DFT results

formula  space group  functional  remark  energy of mixing from Nb2CSe2 and Ta2CSe2 in the R-3m structure [meV/atom]
TaNbCSe2  C2/m  r2SCAN+D3(BJ)+SOC  doubtful: it includes the strain energy of another functional's geometry  -1.915